First-principles data

compound  space group  case  theory  remark  result  experiment
La1 Pt1  R-3  spin-restricted  DFT-r2SCAN  -  density 10.69 g/cm³; cohesive energy 5.99 eV/atom; states at Fermi level 0.543 per eV per atom  -
N2 Sc1 Zr1  P4/mmm  -  DFT-PBEsol  -  resistivity at 300 K of a square wire 8 nm wide 18.3 μΩ cm  -
Bi1 Li2 Sn1  P4/mmm  -  r2SCAN+rVV10  -  formation energy -0.35 eV per atom  -
Be1 P2 Se6 Zn1  R3  -  r2SCAN+rVV10, averaged at 300 K  -  mean hole mass 0.88 mₑ  -
B1 Ir2 Pt7  R3m  -  r2SCANh  -  net magnetic moment 0.38 μB per atom  -
Au2 Lu2 Sn1  P4/mbm  -  DFT-r2SCAN  -  volume 22.3 Å³ per atom  -
Ba1 Ca3 H12 Rh3  R-3m  -  DFT-PBEsol  -  density 4.78 g/cm³; states at Fermi level 0.15 per eV per atom  -
Ga1 La1 N2  I-42d  -  r2SCAN+rVV10, for one domain at 0 K  -  size of the longitudinal piezoelectric coefficient d along c 0.0 pC/N  -
C2 Os1 Th1  Amm2  -  r2SCAN+rVV10  -  formation energy -0.19 eV per atom  -
ordered Ba0.75Ca0.25Br2  P-43m  -  DFT-HSE06  -  computed least direct gap 5.51 eV  -
Bi1 Li2 Na11  P4/mmm  -  DFT-r2SCAN  -  formation energy -0.08 eV per atom  -
As2 Na1 Sn2  P63/mmc  -  r2SCAN+rVV10  -  formation energy -0.31 eV per atom  -
Sr2HfTiN4  P4mm  -  DFT-r2SCAN  -  net magnetic moment 0.00 μB per atom  -
Tl2GeF6  Fm-3m  -  DFT-r2SCAN  -  volume 17.2 Å³ per atom  -
Ba1 Cl4 I2  I4/mmm  -  DFT-r2SCAN  -  volume 38.3 Å³ per atom  -
cotunnite-type SnCl2  Pnma  -  r2SCAN+rVV10  -  formation energy -1.21 eV per atom  formation enthalpy = -328 kJ/mol (298 K)
Br1 Cd4 Cs2 Rh2  P4/mmm  -  DFT-r2SCAN  -  volume 30.3 Å³ per atom  -
Li1 Rb1 Sn2 Te3  R3m  -  r2SCAN+rVV10  -  net magnetic moment 0.00 μB per atom  -
F6 In2 Si1  Fm-3m  -  r2SCAN+rVV10  -  density 4.26 g/cm³; cohesive energy 4.47 eV/atom  -
SrPbCl4  Pmn21  -  r2SCAN+rVV10  -  net magnetic moment 0.00 μB per atom  -
CsYO2  I-42d  -  DFT-r2SCAN  -  electronic permittivity 3.14; lowest optical vibration at Γ 56 cm⁻¹; highest vibration at Γ, with the longitudinal shift 679 cm⁻¹  -
B1 C1 Mo2  Cmcm  -  r2SCAN, from the Fermi surface  -  mean plasma frequency 4.84 eV  -
I2 Na1 O4 Sb3  P1  -  DFT-HSE06  -  computed band gap 2.70 eV  -
Ba1 Pb1 Sn1  P-3m1  -  r2SCAN+rVV10  -  formation energy -0.68 eV per atom  -
Ag4 Sb2 Sr1  R-3m  -  r2SCAN with spin-orbit coupling  -  inversion energy by r2SCAN (negative if inverted) -0.08 eV  -
Cu1 Ru1 Zr2  Fm-3m  -  PBEsol with the coupling to phonons  -  Sommerfeld coefficient γ 12.17 mJ/(mol K²)  -
Bi1 Cd2 O6 V1  Cmc21  -  DFT-r2SCAN  -  formation energy -1.81 eV per atom  -
Hg1 Li1 O6 Ta2  R-3  -  r2SCAN+rVV10  -  net magnetic moment 0.00 μB per atom  -
Sc2 Se3  Fddd  -  DFT-r2SCAN  -  density 4.48 g/cm³; energy above competing phases -100 meV/atom; cohesive energy 5.10 eV/atom  density = 4.55 g/cm³ (Sc2S3 type, orthorhombic, 298 K), cohesive energy = 4.91 eV per atom (heats of formation)
Ba4N2IBr  R-3m  -  r2SCAN+rVV10  -  change of the mean refractive index with pressure 14.36 10⁻³ per GPa; largest stress-optic coefficient 50.98 per TPa; largest acousto-optic figure of merit for longitudinal sound 18.4 10⁻¹⁵ s³/kg; largest Brillouin figure n⁷p²/ρv 685.8 10⁻⁹ m² s/kg  -
Ni2SnP  Pnma  -  DFT-r2SCAN  -  density 7.65 g/cm³; energy above competing phases -2 meV/atom; cohesive energy 4.38 eV/atom; states at Fermi level 0.30 per eV per atom  -
dolomite-type BaTi(BO3)2  -  -  r2SCAN+rVV10  without LO-TO splitting  highest zone-center phonon frequency 1239 cm⁻¹  -